First-principles data

We ran r2SCAN meta-GGA on a Ga atom (bonded to 4 O; 2.99 Å from the defect) at an O vacancy holding two H (charge +2; as one H on metal and a hydroxyl; the missing O was bonded to 2 In, 1 Ga and 1 Zn; nearest metals In at 2.0 Å, Zn at 2.1 Å, Ga at 2.3 Å, In at 2.8 Å and Zn at 3.2 Å) in amorphous InGaZnO4 (remark: such values missed their lab check; a learned potential made the glass) and found that its gallium-71 quadrupolar coupling C_Q is 20.4 MHz and its electric-field-gradient (EFG) asymmetry η is 0.46.